First-principles data

Crystal; Symmetry; Functional; Energy of formation [eV per atom]
RuNiGeSi; P2_1/m; DFT-PBE; -0.4